Relaxed structures from a DFT study of these cases:
- As on Ga's site with added H near the interface of Al2O3 on cation-terminated In0.5Ga0.5As(001)
- As on Ga's site near the interface of Al2O3 on cation-terminated In0.5Ga0.5As(001)

They can include metastable forms and reference structures, such as a clean host or a free molecule. Learned potentials proposed many of the starting structures, and made any amorphous part.

A periodic cell (Al58As49Ga27H3In28O98, charge -1), relaxed in HSE06:
263
Lattice="11.849 0 0 0 11.7451 0 0.4268 0.5867 31.418" pbc="T T T"
In 6.512 5.64 0.029
In 0.491 0.116 0.075
Ga 9.089 3.143 0.08
O 7.876 10.595 0.126
Ga 2.67 3.305 0.234
In 11.432 6.609 0.273
In 6.152 0.06 0.471
Ga 2.922 9.171 0.842
Ga 8.973 9.273 0.838
As 4.416 4.711 1.523
As 7.674 1.805 1.66
As 10.283 4.697 1.65
As 1.709 1.661 1.831
As 1.568 7.459 1.816
As 7.553 7.452 1.754
As 10.574 10.758 1.878
As 4.456 10.605 2.009
In 0.073 3.207 3.125
In 5.962 3.251 3.092
Ga 9.055 0.352 3.223
Ga 3.136 6.066 3.182
Ga 8.921 6.055 3.243
In 6.031 8.945 3.297
In 0.112 9.097 3.317
Ga 3.042 0.325 3.397
As 1.731 4.608 4.625
As 7.678 10.517 4.621
As 4.512 1.765 4.716
As 10.358 1.81 4.714
As 7.567 4.603 4.696
As 10.351 7.535 4.671
As 4.381 7.555 4.732
As 1.725 10.515 4.791
In 6.082 0.211 6.143
In 0.15 6.09 6.124
Ga 9.009 9.039 6.123
In 0.085 0.276 6.168
Ga 3.084 3.182 6.156
Ga 8.972 3.194 6.194
In 6.025 6.103 6.178
Ga 3.072 9.04 6.234
As 1.724 1.709 7.622
As 7.646 1.681 7.645
As 4.444 4.623 7.635
As 10.395 4.64 7.617
As 7.636 7.598 7.605
As 4.48 10.505 7.636
As 10.373 10.486 7.602
As 1.707 7.548 7.652
Ga 3.086 0.22 9.088
Ga 9.014 0.183 9.092
In 11.965 3.146 9.114
In 6.047 3.161 9.11
Ga 3.095 6.078 9.107
Ga 9.04 6.138 9.056
In 6.046 9.027 9.131
In 11.956 9.029 9.109
As 7.679 4.671 10.501
As 10.41 1.603 10.552
As 4.463 1.668 10.554
As 1.71 4.635 10.56
As 4.485 7.505 10.58
As 10.379 7.561 10.588
As 1.724 10.484 10.554
As 7.654 10.479 10.586
Ga 9.042 3.158 11.909
In 6.074 0.227 12.049
Ga 3.079 3.14 11.99
Ga 3.08 8.974 11.999
In 6.159 6.111 12.082
In 12.003 6.109 12.071
Ga 8.997 9.001 12.084
In 11.969 11.876 12.105
As 7.662 1.804 13.417
As 10.432 4.52 13.418
As 4.523 4.576 13.413
As 4.494 10.4 13.421
As 1.728 1.681 13.464
As 7.737 7.518 13.646
As 1.706 7.602 13.56
As 10.351 10.41 13.588
Ga 3.204 6.086 14.832
Ga 3.069 11.841 14.803
Ga 9.052 0.381 14.869
In 5.98 3.09 15.001
In 12.013 3.155 15.005
Ga 9.176 5.887 15.026
In 6.126 9.106 15.038
In 11.76 8.786 15.189
As 4.552 1.329 16.332
As 2.052 4.475 16.275
As 1.565 10.553 16.258
As 4.498 7.534 16.403
As 7.497 10.961 16.36
As 10.448 1.659 16.48
As 7.652 4.47 16.479
As 10.376 7.127 16.737
As 9.375 10.011 17.498
Ga 3.148 2.746 17.644
Ga 2.845 8.943 17.567
In 0.584 5.871 17.811
In 6.409 6.358 17.753
H 8.111 8.368 17.891
In 0.375 0.391 18.023
Ga 8.9 2.851 17.987
O 1.457 7.799 18.207
In 6.108 0.451 18.365
O 7.333 8.112 18.466
O 1.614 2.109 18.566
O 7.879 1.553 18.959
O 4.37 3.322 18.952
H 9.666 3.744 19.008
O 3.039 9.954 19.041
O 8.656 10.339 19.255
O 3.454 6.05 19.508
O 4.348 0.74 19.637
O 0.73 4.716 19.666
Al 0.938 8.41 19.732
O 5.8 10.349 19.705
Al 4.616 4.835 19.781
O 6.122 5.811 19.787
Al 7.224 9.343 19.77
O 11.312 9.331 19.888
Al 1.175 3.026 20.005
O 11.683 11.783 20.009
Al 4.07 10.797 20.123
Al 10.181 10.752 20.19
Al 4.39 2.277 20.597
O 11.852 7.136 20.66
Al 8.054 1.534 20.771
O 11.52 2.576 20.813
O 6.305 2.237 20.921
O 2.271 8.338 20.919
Al 3.158 6.855 20.972
O 2.611 2.998 21.057
O 9.623 0.598 21.154
Al 0.496 5.577 21.174
O 7.2 8.254 21.212
Al 6.23 6.73 21.334
O 4.784 4.053 21.384
O 8.597 3.167 21.505
Al 10.909 8.474 21.478
O 9.526 9.72 21.543
Al 11.473 0.917 21.641
O 3.233 10.661 21.802
Al 10.333 3.344 21.918
Al 6.744 3.73 21.91
O 2.156 5.692 21.939
O 7.391 11.981 21.941
O 4.594 6.979 21.98
O 4.33 1.26 22.202
O 10.98 4.99 22.169
O 1.289 0.979 22.402
Al 3.092 4.133 22.412
O 6.966 5.483 22.36
Al 2.172 9.302 22.412
O 9.832 7.476 22.512
O 0.344 9.151 22.544
Al 6.02 1.142 22.606
Al 8.423 8.643 22.558
Al 9.021 11.508 22.81
Al 2.906 12.139 22.826
O 10.902 11.522 23.072
O 11.049 2.397 23.244
O 6.563 2.745 23.363
Al 10.308 6.077 23.455
O 1.637 3.803 23.602
O 2.885 8.142 23.596
O 4.172 4.812 23.683
O 8.524 10.027 23.748
Al 1.082 2.117 23.789
Al 3.824 6.613 23.781
O 7.578 7.74 23.884
Al 11.861 10.316 23.85
O 8.878 1.204 23.952
Al 7.328 6.023 24.036
O 1.837 10.39 24.068
O 8.993 5.226 24.237
O 6.201 0.51 24.385
O 2.824 1.331 24.369
O 11.765 6.408 24.423
Al 7.375 1.813 24.589
Al 1.203 5.157 24.716
O 5.262 6.845 24.763
Al 10.344 1.72 24.885
Al 2.423 9.013 25.063
Al 8.177 8.982 25.149
O 12.12 1.509 25.231
Al 5.057 4.741 25.231
O 6.827 4.843 25.242
O 2.645 5.987 25.246
O 11.05 9.608 25.243
O 6.362 9.594 25.442
O 9.488 7.62 25.572
Al 8.562 4.182 25.712
Al 11.417 7.818 25.697
O 10.259 3.398 25.787
Al 3.724 1.524 25.882
Al 5.408 8.197 25.911
Al 6.106 11.285 25.865
O 4.638 3.1 25.958
O 7.856 2.562 26.054
O 1.267 8.353 26.19
O 3.739 8.808 26.196
O 9.779 0.544 26.283
O 1.049 4.356 26.3
O 4.611 11.878 26.554
O 8.619 9.745 26.726
Al 10.309 10.551 26.701
Al 0.77 1.095 26.832
O 4.546 5.413 26.909
Al 2.638 5.153 27.005
O 11.162 6.61 27.046
O 2.422 1.533 27.123
Al 11.443 3.702 27.086
Al 9.399 6.692 27.061
O 6.6 7.512 27.09
O 12.122 11.225 27.059
O 6.978 12.099 27.222
O 8.74 5.087 27.254
Al 8.49 1.33 27.369
Al 2.624 8.144 27.571
Al 4.867 3.719 27.72
O 11.58 2.107 27.871
O 1.945 6.502 27.971
Al 5.619 6.372 28.124
Al 7.665 8.871 28.054
O 3.116 3.859 28.198
O 10.861 9.487 28.209
Al 12.138 6.241 28.435
O 4.194 7.616 28.378
Al 5.445 12.183 28.36
O 4.93 2.156 28.469
O 8.783 2.714 28.524
O 6.277 4.66 28.465
O 8.891 7.495 28.48
O 6.111 9.733 28.483
Al 0.401 10.45 28.603
Al 8.015 4.261 28.715
O 11.777 4.531 28.681
O 1.996 9.575 28.666
Al 3.102 2.004 28.755
O 9.262 12.104 28.836
O 3.748 11.95 29.148
Al 10.618 1.414 29.23
Al 5.216 8.589 29.429
Al 10.031 8.506 29.457
O 8.492 9.545 29.519
O 11.477 7.216 29.676
Al 3.06 10.515 29.749
O 11.792 11.791 29.72
O 6.175 7.125 29.761
Al 8.088 11.195 29.779
O 6.541 12.08 29.84
O 1.735 2.156 29.91
Al 0.652 3.557 30.013
O 8.316 4.769 30.439
O 10.901 2.7 30.55
O 4.192 9.402 30.571
H 4.135 3.252 30.67
O 1.504 4.654 31.072
O 10.466 8.802 31.187
O 2.168 10.8 31.235
